First-principles data

[r2SCAN on HSE06 geometries] IGZO in No. 10, Cr at the Ga position (Cr_Ga), Ga and Zn ordered in rows, charge +2, spin 1/2, about Cs symmetry, nucleus: In with 6 O at 2.14 to 2.40 Å, 3.61 Å from the atom with the most spin: CQ(¹¹⁵In) = 241 MHz, Voronoi spin population of the atom = 0.000 electrons